According to DFT-r2SCAN, the (3 1 0) surface plane of LiMg₄RhF₁₂ in P2₁2₁2 has an E_ads of CO (this calculation's functional) of -2.66 eV and an adsorbate bond length d(CO) of 1.129 Å.
At the DFT-r2SCAN level, Li₂Ti₇N₈ in P3̄m1 shows a volume of 9.2 Å³ per atom.
At the DFT-r2SCAN level, NaTa3N4 in P-3m1 shows a volume of 11.2 Å³ per atom.
According to HSEsol, LiCaY₃GeS₄ in Cm has a computed direct gap Eg^dir of 0.67 eV, a computed band gap in the presence of spin-orbit coupling of 0.54 eV, a density ρ of 3.92 g/cm³ and a formation energy with respect to competing phases of 71 meV/atom.
At the r²SCAN+U level, Ti22WO48 in P2/m shows a bulk modulus B of 215 GPa.
According to r²SCAN+rVV10, KNaSr₃Ir₈Si₈ in P4/nmm has a magnetic moment of 0.00 μB per atom.
At the DFT-r2SCAN level, the (0 1 2) surface plane of Mg₁₁Zn₄TiS₁₆ in Fmm2 shows a surface energy γ of 0.61 J m-2.
At the DFT-r2SCAN level, rock-salt CaS in Fm-3m shows a heat of formation of -2.46 eV/atom. Measurements on it find a formation enthalpy of -476 kJ/mol (298 K).